DFT results

[r2SCAN] TaN [P63/mmc], (10-11) surface: γ_surf = 1.4 J/m^2
[HSE06] orthorhombic BeSiN2 [Pna21]: formation energy per atom = -1.3 eV/atom
[r2SCAN] tetragonal AsInPd5 [P4/mmm]: atomic volume = 16 Å³ per atom
[r2SCAN] rhombohedral SbSiTe3 [R-3], temperature: 300, carriers: holes, doping: 19: ε_inf specified in the AMSET settings = 15.1
[r²SCAN+rVV10] SrCaTbBiO6 [P21]: interband spacing to the next-higher band at the electron band edge = 0.19 eV, smallest energy separation to the next band among states near the valence band maximum = 0.00 eV, effective hole mass mh* along the direction of smallest mass = 4.16 m_0, maximum eigenvalue of the hole effective-mass tensor = 7.27 m_0, abs(Ev↑ − Ev↓) = 0.00 eV, separation ΔE between the top valence band and the next lower band at the hole band edge = 0.00 eV
[r2SCAN] 2H-LiS2Ta [P6_3/mmc]: magnetic moment per atom = 0.0 μB/atom
[r2SCAN] (100)-oriented orthorhombic AlLa2Ni9 surface [Cmmm]: work function Φ = 3.6 eV
[r2SCAN] orthorhombic Co2In4Sc5 [Pbam]: modulus of elasticity in shear = 52 GPa, elastic modulus (E) = 130 GPa